Relaxed structures from a DFT study of the etch step (*Ge)(*GeH)2Ge• + COF2(g) → (*Ge)(*GeH)2GeF + COF(g) (the dangling bond taking F from COF2) on Ge(110), with one H on each top Ge atom

They can include metastable forms, forms that only their symmetry keeps from distorting, and reference structures, such as a clean host or a free molecule. Many lattices were held, and may come from another functional. Learned potentials proposed many of the starting structures, and made any amorphous part.

A slab (1 C, 2 F, 60 Ge, 23 H and 1 O atoms, net moment 1 μB), relaxed in r2SCAN+rVV10 with the first 24 atoms held:
87
Lattice="11.9997 0 0 0 11.3135 0 0 0 27.5" pbc="T T F"
H 2 0.518 6
H 6 0.518 6
H 10 0.518 6
H 0 3.724 6
H 4 3.724 6
H 8 3.724 6
H 2 6.175 6
H 6 6.175 6
H 10 6.175 6
H 0 9.381 6
H 4 9.381 6
H 8 9.381 6
Ge 2 1.414 7.253
Ge 6 1.414 7.253
Ge 10 1.414 7.253
Ge 0 2.828 7.253
Ge 4 2.828 7.253
Ge 8 2.828 7.253
Ge 2 7.071 7.253
Ge 6 7.071 7.253
Ge 10 7.071 7.253
Ge 0 8.485 7.253
Ge 4 8.485 7.253
Ge 8 8.485 7.253
Ge 2.003 0.002 9.238
Ge 6.001 0.003 9.238
Ge 9.998 0.003 9.239
Ge -0.001 4.245 9.236
Ge 4 4.245 9.237
Ge 7.998 4.244 9.239
Ge 1.999 5.659 9.24
Ge 5.999 5.658 9.239
Ge 9.998 5.659 9.239
Ge 0 9.905 9.234
Ge 4.003 9.902 9.236
Ge 7.999 9.902 9.235
Ge 2.003 1.412 11.236
Ge 6 1.412 11.241
Ge 9.997 1.413 11.239
Ge 0.001 2.829 11.23
Ge 4.004 2.83 11.235
Ge 7.996 2.831 11.241
Ge 2 7.075 11.234
Ge 6.001 7.07 11.237
Ge 10.001 7.074 11.233
Ge 0.001 8.495 11.23
Ge 4.002 8.491 11.235
Ge 8 8.491 11.233
Ge 2.002 0.002 13.236
Ge 9.997 0.002 13.238
Ge 0.003 4.241 13.227
Ge 4.003 4.241 13.231
Ge 8.002 4.243 13.237
Ge 2 5.66 13.23
Ge 6.002 5.655 13.237
Ge 10.007 5.658 13.228
Ge -0.001 9.902 13.231
Ge 4.003 9.899 13.238
Ge 7.999 9.897 13.237
Ge 6.001 0.006 13.262
Ge 1.998 1.433 15.212
Ge 10.001 1.429 15.218
Ge -0.001 2.817 15.206
Ge 4.007 2.807 15.219
Ge 7.995 2.806 15.225
Ge 2 7.083 15.212
Ge 6.006 7.084 15.217
Ge 10.009 7.078 15.207
Ge 0.003 8.473 15.208
Ge 4.003 8.467 15.214
Ge 8.012 8.465 15.211
Ge 6.002 1.413 15.256
H 1.98 0.522 16.464
H 10.013 0.525 16.475
H 0.004 3.729 16.458
H 3.984 3.729 16.464
H 8.013 3.726 16.472
H 1.99 6.173 16.465
H 6.002 6.17 16.467
H 10.017 6.17 16.461
H -0.001 9.378 16.465
H 3.999 9.374 16.471
H 8.034 9.373 16.464
F 6.145 10.115 18.342
O 8.01 10.967 19.206
C 6.869 10.7 19.276
F 6.078 10.93 20.305

A slab (1 C, 2 F, 60 Ge, 23 H and 1 O atoms, net moment 1 μB), relaxed in r2SCAN+rVV10 with the first 24 atoms held:
87
Lattice="11.9997 0 0 0 11.3135 0 0 0 27.5" pbc="T T F"
H 2 0.518 6
H 6 0.518 6
H 10 0.518 6
H 0 3.724 6
H 4 3.724 6
H 8 3.724 6
H 2 6.175 6
H 6 6.175 6
H 10 6.175 6
H 0 9.381 6
H 4 9.381 6
H 8 9.381 6
Ge 2 1.414 7.253
Ge 6 1.414 7.253
Ge 10 1.414 7.253
Ge 0 2.828 7.253
Ge 4 2.828 7.253
Ge 8 2.828 7.253
Ge 2 7.071 7.253
Ge 6 7.071 7.253
Ge 10 7.071 7.253
Ge 0 8.485 7.253
Ge 4 8.485 7.253
Ge 8 8.485 7.253
Ge 2.002 0.001 9.239
Ge 10 0.002 9.239
Ge 0.001 4.245 9.237
Ge 3.999 4.246 9.237
Ge 8 4.247 9.235
Ge 2 5.66 9.239
Ge 6 5.659 9.24
Ge 10.001 5.658 9.238
Ge 0.001 9.902 9.237
Ge 3.999 9.897 9.241
Ge 8.001 9.901 9.236
Ge 5.999 11.31 9.231
Ge 2.003 1.412 11.238
Ge 6.002 1.415 11.22
Ge 10.002 1.415 11.237
Ge 0.004 2.831 11.234
Ge 4.002 2.833 11.236
Ge 8.002 2.833 11.232
Ge 2 7.069 11.238
Ge 6.003 7.067 11.241
Ge 10.004 7.067 11.234
Ge 0.002 8.491 11.234
Ge 4.002 8.486 11.242
Ge 8.005 8.485 11.231
Ge 2.001 0.001 13.237
Ge 10.003 0.01 13.24
Ge 0.003 4.237 13.237
Ge 4.004 4.245 13.238
Ge 8.005 4.237 13.236
Ge 2 5.66 13.239
Ge 6.008 5.661 13.248
Ge 10.005 5.657 13.233
Ge 0 9.898 13.238
Ge 3.997 9.892 13.248
Ge 8.013 9.894 13.233
Ge 6.005 11.295 13.202
Ge 6.008 1.479 15.126
Ge 1.991 1.421 15.222
Ge 10.01 1.415 15.237
Ge 3.978 2.822 15.229
Ge 8.035 2.828 15.236
Ge 11.998 2.815 15.222
Ge 2.007 7.086 15.218
Ge 6.007 7.094 15.227
Ge 10 7.081 15.213
Ge 0.002 8.466 15.214
Ge 4.004 8.478 15.237
Ge 8.009 8.479 15.218
F 5.997 0.357 16.521
H 1.988 0.513 16.475
H 10.01 0.504 16.486
H 0.006 3.725 16.474
H 4.005 3.724 16.485
H 8.003 3.757 16.47
H 1.997 6.173 16.469
H 6.015 6.183 16.479
H 10.003 6.171 16.465
H 0.002 9.373 16.469
H 4.004 9.38 16.493
H 8.039 9.401 16.459
O 7.961 1.648 18.454
C 6.954 1.164 18.806
F 5.775 1.766 18.931

A slab (1 C, 2 F, 60 Ge, 23 H and 1 O atoms, net moment 1 μB), relaxed in r2SCAN+rVV10 with the first 24 atoms held:
87
Lattice="11.9997 0 0 0 11.3135 0 0 0 27.5" pbc="T T F"
H 2 0.518 6
H 6 0.518 6
H 10 0.518 6
H 0 3.724 6
H 4 3.724 6
H 8 3.724 6
H 2 6.175 6
H 6 6.175 6
H 10 6.175 6
H 0 9.381 6
H 4 9.381 6
H 8 9.381 6
Ge 2 1.414 7.253
Ge 6 1.414 7.253
Ge 10 1.414 7.253
Ge 0 2.828 7.253
Ge 4 2.828 7.253
Ge 8 2.828 7.253
Ge 2 7.071 7.253
Ge 6 7.071 7.253
Ge 10 7.071 7.253
Ge 0 8.485 7.253
Ge 4 8.485 7.253
Ge 8 8.485 7.253
Ge 2.003 0.003 9.239
Ge 6.001 0 9.237
Ge 9.998 0.003 9.239
Ge 3.999 4.243 9.239
Ge 7.998 4.243 9.239
Ge 11.998 4.244 9.236
Ge 1.998 5.657 9.239
Ge 5.999 5.656 9.242
Ge 9.998 5.657 9.239
Ge 0.001 9.904 9.236
Ge 4.002 9.9 9.235
Ge 8 9.9 9.235
Ge 2.002 1.414 11.237
Ge 6.002 1.413 11.237
Ge 10 1.414 11.238
Ge 0.001 2.831 11.231
Ge 4.004 2.831 11.243
Ge 7.998 2.833 11.244
Ge 2 7.07 11.235
Ge 6.001 7.064 11.242
Ge 10.001 7.07 11.235
Ge 0 8.49 11.232
Ge 4.002 8.485 11.228
Ge 8 8.487 11.231
Ge 0.001 4.239 13.234
Ge 4.005 4.243 13.242
Ge 8 4.243 13.244
Ge 1.998 5.658 13.236
Ge 10.005 5.661 13.238
Ge 0.001 9.897 13.234
Ge 4.004 9.896 13.223
Ge 8 9.895 13.23
Ge 2.004 11.311 13.232
Ge 9.999 11.312 13.233
Ge 6.002 0.003 13.252
Ge 6.002 5.664 13.257
Ge 2.001 1.422 15.212
Ge 6 1.402 15.249
Ge 10 1.423 15.214
Ge 0.001 2.808 15.21
Ge 4.008 2.797 15.227
Ge 7.992 2.795 15.228
Ge 2.001 7.085 15.214
Ge 6.002 7.099 15.238
Ge 10.004 7.086 15.218
Ge 0.003 8.474 15.216
Ge 3.995 8.478 15.205
Ge 8.007 8.478 15.215
H 3.964 9.409 16.441
H 1.992 0.514 16.468
H 10.013 0.514 16.468
H 0.003 3.714 16.467
H 3.988 3.711 16.477
H 8.011 3.71 16.478
H 2.005 6.182 16.472
H 5.998 6.19 16.49
H 10.004 6.18 16.474
H 0.01 9.382 16.471
H 8.031 9.407 16.453
O 5.994 9.155 18.472
C 5.938 10.327 18.529
F 4.838 11.05 18.559
F 6.963 11.152 18.586

A slab (1 C, 2 F, 60 Ge, 23 H and 1 O atoms, net moment 1 μB), relaxed in r2SCAN+rVV10 with the first 24 atoms held:
87
Lattice="11.9997 0 0 0 11.3135 0 0 0 27.5" pbc="T T F"
H 2 0.518 6
H 6 0.518 6
H 10 0.518 6
H 0 3.724 6
H 4 3.724 6
H 8 3.724 6
H 2 6.175 6
H 6 6.175 6
H 10 6.175 6
H 0 9.381 6
H 4 9.381 6
H 8 9.381 6
Ge 2 1.414 7.253
Ge 6 1.414 7.253
Ge 10 1.414 7.253
Ge 0 2.828 7.253
Ge 4 2.828 7.253
Ge 8 2.828 7.253
Ge 2 7.071 7.253
Ge 6 7.071 7.253
Ge 10 7.071 7.253
Ge 0 8.485 7.253
Ge 4 8.485 7.253
Ge 8 8.485 7.253
Ge 2 0.004 9.239
Ge 6 0 9.237
Ge 9.999 0.003 9.238
Ge 3.997 4.246 9.236
Ge 7.997 4.245 9.236
Ge 11.997 4.245 9.236
Ge 1.997 5.659 9.239
Ge 5.997 5.658 9.24
Ge 9.997 5.658 9.239
Ge 0 9.904 9.236
Ge 3.999 9.903 9.234
Ge 8 9.902 9.235
Ge 1.997 1.416 11.237
Ge 5.997 1.418 11.235
Ge 9.998 1.414 11.237
Ge 3.998 2.834 11.236
Ge 7.997 2.833 11.235
Ge 11.997 2.834 11.232
Ge 1.999 7.073 11.234
Ge 5.997 7.072 11.237
Ge 9.998 7.072 11.235
Ge 3.999 8.491 11.229
Ge 7.997 8.49 11.231
Ge 11.998 8.492 11.234
Ge 2 0.002 13.234
Ge 9.996 0.001 13.235
Ge 4 4.25 13.232
Ge 11.997 4.243 13.234
Ge 7.992 4.25 13.23
Ge 1.993 5.662 13.235
Ge 5.996 5.673 13.247
Ge 9.999 5.663 13.236
Ge 4 9.898 13.23
Ge 7.995 9.899 13.231
Ge 11.998 9.9 13.237
Ge 5.997 0.008 13.251
Ge 2.001 1.431 15.212
Ge 5.998 1.413 15.244
Ge 9.996 1.433 15.212
Ge 4.008 2.81 15.218
Ge 7.987 2.811 15.217
Ge 11.998 2.816 15.213
Ge 1.994 7.086 15.216
Ge 5.991 7.094 15.236
Ge 9.994 7.088 15.217
Ge 3.99 8.478 15.213
Ge 7.994 8.477 15.214
Ge 11.995 8.473 15.216
H 1.997 0.527 16.47
H 10 0.529 16.471
H 3.993 3.726 16.468
H 8.003 3.727 16.466
H 11.998 3.72 16.471
H 1.996 6.179 16.472
H 5.992 6.172 16.476
H 9.997 6.179 16.473
H 3.966 9.406 16.453
H 8.016 9.408 16.455
H 11.996 9.38 16.473
F 5.829 10.641 18.254
O 6.004 8.438 18.487
C 6.094 9.531 18.908
F 6.477 9.864 20.123

A slab (1 C, 2 F, 60 Ge, 23 H and 1 O atoms, net moment 1 μB), relaxed in r2SCAN+rVV10 with the first 24 atoms held:
87
Lattice="11.9997 0 0 0 11.3135 0 0 0 27.5" pbc="T T F"
H 2 0.518 6
H 6 0.518 6
H 10 0.518 6
H 0 3.724 6
H 4 3.724 6
H 8 3.724 6
H 2 6.175 6
H 6 6.175 6
H 10 6.175 6
H 0 9.381 6
H 4 9.381 6
H 8 9.381 6
Ge 2 1.414 7.253
Ge 6 1.414 7.253
Ge 10 1.414 7.253
Ge 0 2.828 7.253
Ge 4 2.828 7.253
Ge 8 2.828 7.253
Ge 2 7.071 7.253
Ge 6 7.071 7.253
Ge 10 7.071 7.253
Ge 0 8.485 7.253
Ge 4 8.485 7.253
Ge 8 8.485 7.253
Ge 2.001 0.003 9.239
Ge 6 -0.001 9.238
Ge 10.001 0.001 9.238
Ge -0.001 4.245 9.237
Ge 3.999 4.245 9.235
Ge 7.999 4.246 9.232
Ge 1.998 5.659 9.24
Ge 5.999 5.658 9.24
Ge 10 5.659 9.24
Ge 0.002 9.902 9.236
Ge 4 9.902 9.235
Ge 8.001 9.902 9.236
Ge 1.998 1.411 11.238
Ge 5.999 1.416 11.237
Ge 10.002 1.41 11.237
Ge 0 2.833 11.234
Ge 3.998 2.83 11.233
Ge 8.001 2.827 11.223
Ge 2.002 7.072 11.237
Ge 5.999 7.074 11.235
Ge 9.999 7.074 11.236
Ge 0.001 8.491 11.234
Ge 4 8.493 11.235
Ge 8 8.493 11.236
Ge 2 0 13.239
Ge 0 4.243 13.236
Ge 4.001 4.244 13.227
Ge 7.999 4.25 13.205
Ge 1.997 5.663 13.24
Ge 5.998 5.661 13.236
Ge 10.004 5.665 13.238
Ge 0 9.896 13.239
Ge 4.003 9.899 13.24
Ge 7.998 9.897 13.242
Ge 10 11.312 13.237
Ge 6.001 0.008 13.26
Ge 1.999 1.43 15.216
Ge 10.003 1.431 15.213
Ge 0 2.82 15.217
Ge 4.003 2.813 15.223
Ge 7.997 2.808 15.186
Ge 2 7.086 15.222
Ge 6.001 7.08 15.222
Ge 9.997 7.081 15.225
Ge 4.002 8.47 15.218
Ge 7.998 8.47 15.222
Ge 11.996 8.47 15.22
Ge 5.999 1.422 15.253
H 8.041 3.776 16.398
H 1.992 0.526 16.474
H 9.992 0.535 16.476
H 3.978 3.74 16.463
H 11.997 3.724 16.475
H 1.998 6.177 16.476
H 5.998 6.167 16.473
H 9.998 6.17 16.477
H 4.008 9.385 16.469
H 7.993 9.384 16.473
H 11.997 9.379 16.474
F 6.116 3.729 18.442
C 7.351 4.045 18.778
O 7.79 5.13 18.866
F 7.996 2.921 19.022

A slab (1 C, 2 F, 60 Ge, 23 H and 1 O atoms, net moment 1 μB), relaxed in r2SCAN+rVV10 with the first 24 atoms held:
87
Lattice="11.9997 0 0 0 11.3135 0 0 0 27.5" pbc="T T F"
H 2 0.518 6
H 6 0.518 6
H 10 0.518 6
H 0 3.724 6
H 4 3.724 6
H 8 3.724 6
H 2 6.175 6
H 6 6.175 6
H 10 6.175 6
H 0 9.381 6
H 4 9.381 6
H 8 9.381 6
Ge 2 1.414 7.253
Ge 6 1.414 7.253
Ge 10 1.414 7.253
Ge 0 2.828 7.253
Ge 4 2.828 7.253
Ge 8 2.828 7.253
Ge 2 7.071 7.253
Ge 6 7.071 7.253
Ge 10 7.071 7.253
Ge 0 8.485 7.253
Ge 4 8.485 7.253
Ge 8 8.485 7.253
Ge 2.001 0.004 9.239
Ge 6 0 9.237
Ge 9.999 0.003 9.239
Ge 3.998 4.246 9.236
Ge 7.998 4.246 9.236
Ge 11.997 4.245 9.236
Ge 1.997 5.659 9.239
Ge 5.998 5.658 9.239
Ge 9.998 5.659 9.239
Ge 0 9.904 9.236
Ge 4 9.902 9.234
Ge 8.001 9.902 9.235
Ge 2 1.415 11.237
Ge 5.998 1.418 11.234
Ge 9.999 1.414 11.237
Ge -0.001 2.833 11.232
Ge 4 2.835 11.237
Ge 7.998 2.833 11.236
Ge 2 7.074 11.235
Ge 5.999 7.071 11.234
Ge 10 7.073 11.235
Ge 0 8.493 11.234
Ge 4.001 8.491 11.231
Ge 7.999 8.49 11.231
Ge 2.004 0.001 13.235
Ge 9.997 0.002 13.236
Ge 0 4.242 13.234
Ge 4.002 4.251 13.233
Ge 7.996 4.25 13.23
Ge 1.995 5.663 13.236
Ge 5.999 5.67 13.243
Ge 10.004 5.662 13.236
Ge 0 9.902 13.237
Ge 4.003 9.897 13.233
Ge 7.997 9.899 13.232
Ge 5.999 0.007 13.251
Ge 2.003 1.431 15.213
Ge 6.001 1.42 15.239
Ge 9.998 1.434 15.213
Ge 0.002 2.815 15.212
Ge 4.009 2.813 15.222
Ge 7.992 2.814 15.22
Ge 1.998 7.086 15.216
Ge 5.996 7.088 15.231
Ge 10.001 7.086 15.217
Ge 0 8.474 15.216
Ge 3.995 8.474 15.214
Ge 7.999 8.472 15.212
H 1.996 0.526 16.47
H 10.004 0.528 16.471
H 0.001 3.721 16.47
H 3.996 3.729 16.472
H 8.005 3.732 16.469
H 1.998 6.18 16.473
H 5.996 6.16 16.467
H 10.002 6.18 16.473
H 0 9.38 16.474
H 3.972 9.398 16.456
H 8.021 9.4 16.454
F 5.875 10.543 18.206
O 6.037 8.344 18.491
C 6.145 9.446 18.881
F 6.558 9.806 20.079
